Calculated properties

compound	system	theory	remark	polarization switching barrier [meV per 4-atom cell]
an SnS-type monolayer of SnTe	uniform polarization reversal at fixed lattice	r²SCAN+rVV10	not checked against measurements	10.71
1L-GeSe in the SnS-type phase	at -2% strain along the armchair axis with the other axis held, uniform polarization reversal at fixed lattice	LDA	not checked against measurements	4.16